DFT results

InGaZnO₄ (amorphous, low density, 5.24 g/cm³), O atom (bonded to 2 In, 1 Ga and 1 Zn; 2.41 Å from the defect) at an O vacancy (charge +2; the missing O was bonded to 2 In and 2 Zn; nearest metals In at 2.0 Å, Zn at 2.2 Å, Zn at 2.3 Å, Ga at 3.4 Å and Ga at 3.8 Å) / LAK on r²SCAN geometries (remark: such values missed their lab check; a learned potential made the glass; includes a lasting rearrangement of the glass) / ¹⁷O quadrupolar coupling constant C_Q: 3.46 MHz